tetragonal perovskite NbSrO3(100) surface [I4/mcm], 8.5 Å thick film
functional: PBEsol+DMFT
largest long-lived d-shell local moment in the paramagnetic state: 0.434 μB
largest unscreened (instantaneous) d-shell local moment: 1.508 μB
effective mass enhancement: 1.546

hexagonal AlNb4C3 [P63/mmc], oxygen atom occupying a carbon lattice site (site 1 of 2), 16.7% O-doped
functional: PBEsol+DMFT
largest long-lived d-shell local moment in the paramagnetic state: 0.070 μB
largest unscreened (instantaneous) d-shell local moment: 1.695 μB

monoclinic AlAg2Co3 [C2/m]
functional: PBEsol+DMFT
largest long-lived d-shell local moment in the paramagnetic state: 1.082 μB
largest unscreened (instantaneous) d-shell local moment: 1.669 μB
effective mass enhancement: 2.817

Pd3Ni5 [R-3m], Mn substituting for Ni (next to 12 Ni), 20% Mn
functional: PBEsol+DMFT
largest long-lived d-shell local moment in the paramagnetic state: 3.446 μB
largest unscreened (instantaneous) d-shell local moment: 3.635 μB

tetragonal Cu4FeS4 [I-42m]
functional: PBEsol+DMFT
largest long-lived d-shell local moment in the paramagnetic state: 2.817 μB
largest unscreened (instantaneous) d-shell local moment: 3.019 μB

Hf2Ti3VN6 [Pm], F substituting for N (next to 2 Hf, 2 Ti and 2 V), 1 in 12
functional: PBEsol+DMFT
largest long-lived d-shell local moment in the paramagnetic state: 1.991 μB
largest unscreened (instantaneous) d-shell local moment: 2.451 μB

TiV2C2 [Immm], N substituting for C, 25% N
functional: PBEsol+DMFT
largest long-lived d-shell local moment in the paramagnetic state: 0.103 μB
largest unscreened (instantaneous) d-shell local moment: 1.772 μB

monoclinic Ru2NaKO6(001) surface [C2/c], 6.8 Å thick film
functional: PBEsol+DMFT
remark: not the ground state
largest long-lived d-shell local moment in the paramagnetic state: 0.600 μB
largest unscreened (instantaneous) d-shell local moment: 1.580 μB

tetragonal NiCo4Si5 [P4/m], platinum atom occupying a nickel lattice site, site fraction 1/4
functional: PBEsol+DMFT
largest long-lived d-shell local moment in the paramagnetic state: 0.271 μB
largest unscreened (instantaneous) d-shell local moment: 1.331 μB

orthorhombic CuSrO2 [Cmcm], sodium atom occupying a strontium lattice site, site fraction 1/8
functional: PBEsol+DMFT
largest long-lived d-shell local moment in the paramagnetic state: 0.547 μB
largest unscreened (instantaneous) d-shell local moment: 0.900 μB

triclinic CrZnPO5 [P-1], neutral lithium at an interstitial site, periodic cell with 32 atoms
functional: PBEsol+DMFT
largest long-lived d-shell local moment in the paramagnetic state: 3.858 μB
largest unscreened (instantaneous) d-shell local moment: 3.922 μB

MnTe2S6 [C2/m], neutral F interstitial, 27-atom cell
functional: PBEsol+DMFT
largest long-lived d-shell local moment in the paramagnetic state: 4.031 μB
largest unscreened (instantaneous) d-shell local moment: 4.143 μB

tetragonal Al5Co4Fe [P4/mmm]
functional: PBEsol+DMFT
largest long-lived d-shell local moment in the paramagnetic state: 0.465 μB
largest unscreened (instantaneous) d-shell local moment: 1.668 μB

tetragonal CoYC [P42/mmc], nitrogen atom occupying a carbon lattice site, site fraction 1/8
functional: PBEsol+DMFT
largest long-lived d-shell local moment in the paramagnetic state: 0.838 μB
largest unscreened (instantaneous) d-shell local moment: 1.614 μB

tetragonal W5Nb4(100) surface [I4/mmm], 9.6 Å thick film
functional: PBEsol+DMFT
largest long-lived d-shell local moment in the paramagnetic state: 0.266 μB
largest unscreened (instantaneous) d-shell local moment: 1.830 μB
effective mass enhancement: 1.071

tetragonal NiMn2Cr(110) surface [P4/mmm], 4.1 Å thick film
functional: PBEsol+DMFT
largest long-lived d-shell local moment in the paramagnetic state: 3.291 μB
largest unscreened (instantaneous) d-shell local moment: 3.510 μB

four-layer hexagonal RuBaO3
functional: PBEsol+DMFT
largest long-lived d-shell local moment in the paramagnetic state: 0.747 μB
largest unscreened (instantaneous) d-shell local moment: 1.688 μB

tetragonal CuNi3 [P4/mmm]
functional: PBEsol+DMFT
largest long-lived d-shell local moment in the paramagnetic state: 0.306 μB
largest unscreened (instantaneous) d-shell local moment: 1.024 μB

half-Heusler RhMnSb
functional: PBEsol+DMFT
largest long-lived d-shell local moment in the paramagnetic state: 3.800 μB
largest unscreened (instantaneous) d-shell local moment: 3.923 μB

triclinic Zn2CuP2O8(001) surface [P-1], 12.3 Å thick film
functional: PBEsol+DMFT
largest long-lived d-shell local moment in the paramagnetic state: 0.870 μB
largest unscreened (instantaneous) d-shell local moment: 0.942 μB

cubic FeBaO3, nickel atom occupying an iron lattice site, site fraction 1/7
functional: PBEsol+DMFT
largest long-lived d-shell local moment in the paramagnetic state: 3.527 μB
largest unscreened (instantaneous) d-shell local moment: 3.716 μB

rhombohedral CuPt3Ca2 [R-3m], manganese atom occupying a copper lattice site, site fraction 1/4
functional: PBEsol+DMFT
largest long-lived d-shell local moment in the paramagnetic state: 3.643 μB
largest unscreened (instantaneous) d-shell local moment: 3.775 μB

Ta4VN5 [P-6m2], neutral V vacancy, 40-atom cell
functional: PBEsol+DMFT
largest long-lived d-shell local moment in the paramagnetic state: 0.496 μB
largest unscreened (instantaneous) d-shell local moment: 1.732 μB

CrTi2NbN4 [R3m], neutral N vacancy (next to 6 Ti), 32-atom cell
functional: PBEsol+DMFT
largest long-lived d-shell local moment in the paramagnetic state: 2.570 μB
largest unscreened (instantaneous) d-shell local moment: 2.862 μB